Simulation summary

r2SCAN+rVV10 run on MgF2(110), top Mg atom (originally bonded to 5 F) carrying 1 SCH3 (the surface has 1 F fewer), 1.58 nm² cell finished: Bader partial charge on the magnesium atom = 1.79 e, net Bader charge of all ligands = -0.80 e, outward relaxation of the Mg atom = 0.10 Å, shortest bond length between the Mg atom and the surface = 1.99 Å, residual coordination number of the Mg atom to the surface = 5